The N-vacancy pair (N_O–Va_In) in c-indium sesquioxide (charge 0, spin 1, on the In site with 6 O at a mean 2.19 Å, about C1 symmetry, nucleus: In with 5 O at 2.10 to 2.20 Å and 1 N at 2.54 Å, 2.54 Å from the atom with the most spin) was studied in DFT-HSE06, where its quadrupole coupling eQVzz/h of ¹¹⁵In equals 272 MHz, its field-gradient asymmetry η equals 0.22, its net spin on the atom (in its Voronoi cell) equals 0.028 electrons, its net s spin on the atom (in its PAW sphere) equals 0.003 electrons, its net p spin on the atom (in its PAW sphere) equals 0.011 electrons and its net d spin on the atom (in its PAW sphere) equals 0.008 electrons.
The Hf-Li pair (Hf_In–Li_Zn) in IGZO (InGaZnO4) in P2/m, monoclinic (Ga and Zn ordered in rows, charge +1, spin 1/2, on the In site with 6 O at a mean 2.19 Å, about C1 symmetry, nucleus: In with 6 O at 2.16 to 2.23 Å, 4.63 Å from the atom with the most spin) was studied in DFT-HSE06, where its quadrupole coupling eQVzz/h of ¹¹⁵In equals 198 MHz, its field-gradient asymmetry η equals 0.46 and its net spin on the atom (in its Voronoi cell) equals 0.000 electrons.